{"compound": "freestanding (111)-oriented HfO2 thin film 10 cation layers thick, cut from the ferroelectric orthorhombic Pca2_1 phase", "system": "polar axis ∥ c, adsorbate-free", "method": "r²SCAN+rVV10", "remark": "not checked against measurements; includes the effect of the field from its faces' net charge", "half the slab's total excess 2D stress along the 7.11 Å lattice vector (tensile positive) [N/m]": 1.87, "excess in-plane normal force per unit width per face perpendicular to the 7.11 Å cell edge (positive in tension) [N/m]": 2.51, "absolute off-diagonal in-plane component of the excess stress tensor per face, with one axis along the 7.11 Å cell edge [N/m]": 0.02}